DFT results

tellurantimony (Sb₂Te₃), Cu at an interstitial site / DD-RSH-CAM / minimum Cu–Te interatomic distance in charge state +1 2.58 Å